Ru2NiGe2Si [P3m1], at 12 GPa by r2SCAN → volume 12.4 Å³/atom
MgZn5O6 [C222], +1.5% uniaxial strain along [001] by rigid-ion Morse (force field) → volume 11.7 Å³/atom
Ba3PbF8 [Pm-3m] by BLYP → volume 20.5 Å³/atom
Ag2In2SbF [P4mm], at 10 GPa by PET-OMAD-S (machine-learned potential) → volume 18.6 Å³/atom